DFT results

When YZn10Ga2 (#69) is calculated with r2SCAN meta-GGA, the electronic density of states at the Fermi level N(EF) is 0.26 per eV per atom.
We ran r2SCAN shifted to the HSE06 gap on TlAc(SeO4)2 (#12) and found that its E_onset (direct absorption, α = 1/μm) is 5.46 eV, its theoretical onset–gap separation (E_onset − E_gap) is 0.13 eV, its E_onset (direct absorption, α = 10/μm) is 5.93 eV, its direct contribution to the absorption coefficient at 589 nm is 0.00 per μm and its ideal PCE at 0.5 μm absorber thickness (direct transitions only) is 0.0 %.
When Y2HfN3 (#164) is calculated with r2SCAN meta-GGA, the R at λ = 450 nm is 15 %, the R at λ = 550 nm is 2 %, the R at λ = 633 nm is 51 % and the R at λ = 650 nm is 61 %.
When Ba2InBi4 (I4/mmm) is calculated with r2SCAN+rVV10, the average QTAIM atomic volume of Ba is 28.8 Å3, the average QTAIM atomic volume of In is 29.3 Å3 and the average QTAIM atomic volume of Bi is 41.9 Å3.
We ran r2SCAN shifted to the HSE06 gap on Sr6ZnOs2O12 (#12) and found that its theoretical onset–gap separation (E_onset − E_gap) is 0.16 eV, its E_onset (direct absorption, α = 10/μm) is 2.91 eV, its direct contribution to the absorption coefficient at 589 nm is 0.00 per μm and its ideal PCE at 0.5 μm absorber thickness (direct transitions only) is 6.3 %.
We ran r2SCAN meta-GGA on YNiSi3 (#65) and found that its incompressibility is 128 GPa.
When Zr3NiRhAuAl3 (P-6) is calculated with r2SCAN meta-GGA, the average QTAIM atomic volume of Zr is 14.2 Å3, the average QTAIM atomic volume of Ni is 24.9 Å3, the average QTAIM atomic volume of Rh is 25.7 Å3, the average QTAIM atomic volume of Au is 28.9 Å3 and the average QTAIM atomic volume of Al is 10.9 Å3.
We ran r2SCAN meta-GGA on Zr2Cu2Al (#65) and found that its average QTAIM atomic volume of Zr is 15.8 Å3, its average QTAIM atomic volume of Cu is 17.4 Å3 and its average QTAIM atomic volume of Al is 18.0 Å3.